First-principles data

crystal & case & method & remark & result \\
\hline
otherwise H-covered Si(110) & band of the scissor of PH2 bonded to Si (one mode per cell) at the reacting site after the step PH3(g) → PH2* + H* (at two bonded surface atoms (bare Si and bare Si)), 1.3 nm² cell & r²SCAN+rVV10 & not checked against measurements; this method's intensities are noisy on Si and Ge, and weak ones by twofold or more; the product may have lower forms & absolute IR intensity A per cell (E-field perpendicular to the surface) 1.4 km/mol \\
α-cristobalite SiO2(101) with 4.9 single silanols per nm² & band of the bend of OH bonded to Hf and Si (mixed with the bend of OH bonded to Si; motion of the slab's own bonds; the higher in wavenumber of 2 such; 2 modes per cell) at the reacting site before the step Hf-O-H* + ZrCl4 → Hf-O-ZrCl3* + HCl (earlier: HfCl4 binds at O-H and loses Cl as HCl, then H2O replaces the grafted group's Cl with OH, releasing HCl (three times)), 1.6 nm² cell & r²SCAN+rVV10 & not checked against measurements & absolute IR intensity A per cell (E-field perpendicular to the surface) 16 km/mol \\
hydroxylated α-Al2O3(0001) (15.3 bridging OH/nm²) & band of the Mo-F stretch of F bonded to Mo (mixed with the bend of OH bonded to two Al; the lower in wavenumber of 2 such; one mode per cell) at the reacting site after the step O-H* + MoF6 → O-MoF5* + HF, 1.4 nm² cell & r²SCAN+rVV10 & not checked against measurements; the product may have lower forms; less sure, as it couples to atoms that were held & absolute IR intensity A per cell (E-field perpendicular to the surface) 6.1 km/mol \\
β-Si3N4(0001) with 6.0 NH2 and 6.0 NH per nm² & band of the bend of NH bonded to two Si (one mode per cell) at the reacting site after the step N-H* + Hf(OMe)4 → N-Hf(OMe)3* + MeOH, 1.5 nm² cell & GGA-PBEsol & not checked against measurements; the product may have lower forms; rough, from few k-points & in-plane IR intensity per cell (x + y) 160 km/mol \\
AlN(10-10) surface with each top-layer Al capped by one NH2 and each top-layer N by one H & band of the twist of CH2 bonded to C and N (3 modes per cell) at the reacting site after the step N-H* + Hf(NEtMe)4 → N-Hf(NEtMe)3* + HNEtMe, 0.9 nm² cell & r²SCAN+rVV10 & not checked against measurements; noisy force constants; the product may have lower forms & absolute IR intensity A per cell (E-field perpendicular to the surface) 3.4 km/mol \\
Ge(110) surface with all other sites capped by H & band of the bend of GeH bonded to three Ge (2 modes per cell) at the reacting site before the step AsH3(g) → AsH2* + H* (at two bonded surface atoms (bare Ge and bare Ge)), 1.4 nm² cell & r²SCAN+rVV10 & not checked against measurements; this method's intensities are noisy on Si and Ge, and weak ones by twofold or more & absolute IR intensity A per cell (E-field perpendicular to the surface) 0.6 km/mol \\